Calculations on Zn5Se2Te3 (space group Imm2) with MACE-MPA-0 (machine-learned potential) yield a formation energy of -0.57 eV/atom.
Calculations on the (11-20) surface of Ba2MgAu6Si (space group R-3m) (10.1 Å film) with r2SCAN meta-GGA yield a work function of 3.89 eV.
Calculations on the neutral Se_Te defect (site 3 of 3) in Sr₆SeTe₅ (space group C2/m) (36-atom simulation cell, with respect to the elemental phases) with HSE06 hybrid DFT (remark: doubtful: it includes the strain energy of another functional's geometry) yield a formation energy of -0.49 eV.
With DFT (PBEsol), we obtain for the MnFe₂Pt (100) surface (space group I4/mmm) (3.6 Å thick film) (remark: not the ground state) a work function of 4.28 eV.
With HSE06 hybrid DFT, we obtain for an atomically thin sheet of Ge₃S₂I₂ (space group C2/m) (2L) (remark: doubtful: the result may have an error that comes from the set-up or the analysis) a mean electron effective mass of 0.17 m_e.
Calculations on the (100) surface of Ti2VSi2 (space group P4/mbm) (6.4 Å film) with vdW-DF2 (remark: doubtful) yield a work function of 4.38 eV.
With r2SCAN meta-GGA, we obtain for the neutral V_Zn defect in MgLa₄Zn (space group P4/mmm) (24-site supercell) a density of states within about 0.4 eV of the Fermi level of 1.210 states/eV per atom.
Calculations on the Y₄CoAg (100) surface (space group C2/c) (8.1 Å thick film) with DFT (PBEsol) (remark: doubtful: the cells may differ in a second way, such as a distortion that only some of them made, so their differences needn't come from the stated change) yield a surface energy of 1.14 J/m2.
Calculations on the (100) surface of U2TlSe6 (space group Immm) (3.9 Å film) with SevenNet-0 (machine-learned potential) yield a surface energy of 0.45 J/m2.
With DFT-LDA, we obtain for a sheet of Zr2Pt3Se10 (space group C2/m) (1 layer) an electron affinity of 4.83 eV.
Calculations on the monoclinic hafnium oxide (100) surface (space group P2₁/c) (15.1 Å thick film) with mBEEF yield an ionization energy of 7.73 eV.
Calculations on S substituting for O in cubic ReO3 (space group Pm-3m) (1 in 24) with SOGGA (remark: doubtful: it includes the strain energy of another functional's geometry) yield a substitution energy of 3.59 eV.
With HISS, we obtain for MgLa₂Y (space group C2/m) a density of states within about 0.4 eV of the Fermi level of 1.026 states/eV per atom.
With PBEsol+DMFT, we obtain for the neutral V_Pd defect in FePtPdCu (space group I-4m2) (32-site supercell) a largest lasting moment of a d shell in the paramagnet of 2.941 μB and a largest instantaneous moment of a d shell of 3.065 μB.
With r2SCAN meta-GGA, we obtain for cubic Laves phase TiCo₂ a density of states within about 0.4 eV of the Fermi level of 1.322 states/eV per atom.
With DFT (PBEsol), we obtain for a (110)-oriented film of Ta₃In (roughly 7 angstroms thick) a calculated band gap of 0.00 eV.